Compound, Symmetry, System, Functional, Remark, Result
Mn1 O12 V4, C2, for T = 300 K, r2SCAN+U, -, κL 1.5 W/m·K; κL (isotopically pure) 1.5 W/m·K; κph with boundary scattering for 100 nm grains 1.4 W/m·K; thermal diffusivity due to phonons 0.68 mm²/s; Cv-weighted anharmonic phonon linewidth as % of frequency 3.1
Nb3 O24 Sc11, P1, "niobium-site tungsten (WNb), Wyckoff position 1a (0.51, 0.32, 0.65)", r2SCAN with HSE06 band edges, further charges may be stable, donor ionization energy (0/+1) 0.88 eV
Ca2 La1 Nb1 O6, R3, "niobium-site titanium (TiNb), optimal growth conditions for forming the defect", r2SCAN with HSE06 band edges, -, formation energy (EF = Eg/2) 0.30 eV
NbVIr2, P4/mmm, -, r2SCAN+SOC, -, MAE per unit volume 0.096 MJ/m³; magnetocrystalline anisotropy (MCA) 0.035 meV per magnetic atom
two-layer GaNH₃F₃ slab, -, -, r2SCAN+rVV10, -, reversible work of separation per unit interface area 0.441 J/m2; tangential stiffness 21.3 GPa/nm
Rb2KMnF6, I4/m, -, r2SCAN+SOC, -, orbital moment per Mn atom (M ∥ a) -0.004 μB
Er2 Mg1, I4/mmm, -, DFT (r2SCAN), -, ΔEf -0.04 eV per atom
Nb1 W7, P4/mmm, -, DFT (r2SCAN), -, width of the hyperbolic region 0.00 eV
Co1 Cu1 Sc1, Imma, -, r2SCAN+SOC, -, scandium orbital moment m_orb for S ∥ c -0.005 μB
Ba1 Os2 P2, I4/mmm, -, DFT (r2SCAN), -, main component Vzz of the EFG tensor at Os 24.8 ×10²¹ V/m²; ηQ(Os) 0.00
Ir4 P3 Sr1, P4/mmm, -, DFT (r2SCAN), -, main component Vzz of the EFG tensor at Ir -7.40 ×10²¹ V/m²; ηQ(Ir) 0.56
O4 Rh1 Ru1, Cmmm, -, DFT (r2SCAN), "The state that began with all its spins parallel has lost its moments, and lies 13 meV per spin above this order in r2SCAN, which is far less than parallel spins do in the model. So its spins don't follow the model, and none of these values can be relied on", Curie-Weiss temperature θCW -55 K